Simulation summary

* CaY3Zr2N6 (C2/m), (100) surface, 14.2 Å film: HSE calculated energy gap 0.00 eV
* FeNiGe (P6̄2m): HSE calculated energy gap 0.00 eV
* (100) LaPdNiSb₂ surface (P4/nmm), 4.6 Å film: LDA calculated energy gap 0.00 eV
* LiPoO2Br (P21/m), (010) surface, 4.1 Å film: HSEsol calculated energy gap 3.81 eV
* Sc₄GaAlN₂ (P6̄m2): HSE calculated energy gap 0.00 eV
* Nb4Mo (I4/m), (110) surface, 5.1 Å film: LDA calculated energy gap 0.00 eV
* (110) TiRu₅Al₄ surface (P4/mmm), 4.2 Å film: HSE calculated energy gap 0.00 eV
* (101̄0) Ta₄W₂Mo₃ surface (P3̄m1), 11.7 Å film: HSE calculated energy gap 0.00 eV